First-principles data

crystal; symmetry; functional; result
TlAsClF3; P-1, triclinic; r²SCAN; "m_e* at 24° from [10−1] 0.61 m0; m_e* at 3° from [111] 0.93 m0; m_e* at 12° from [1−10] 1.7 m0"
KLi3Pa2S6; C2/m; r²SCAN; "conduction-band effective mass along b 11 m0; electron m* (∥ a) 16 m0"
YAg2LiBr6; R-3, rhombohedral; r2SCAN+rVV10; "ab-plane effective electron mass 0.35 m0; electron effective mass along the c axis 0.75 m0"
spinel Mn2CdO4; -; r2SCAN+U; "ab-plane effective electron mass 0.88 m0; electron effective mass along the c axis 2.7 m0"
Rb3TeSe; P-6, hexagonal; r2SCAN+rVV10; electron effective mass along the c axis 0.12 m0
SeIBr; Cm, monoclinic; r2SCAN+rVV10; "m_e* at 17° from [101] 0.29 m0; conduction-band effective mass along b 0.67 m0; m_e* at 2° from [10−1] 3.1 m0"
SnCoTeO6; P-31c, trigonal; r2SCAN+U; "ab-plane effective electron mass 0.30 m0; electron effective mass along the c axis 0.35 m0"
MoSrCsF6; Imma, orthorhombic; r2SCAN+U; "electron m* (∥ a) 0.57 m0; electron effective mass along the c axis 3.4 m0; conduction-band effective mass along b 5.8 m0"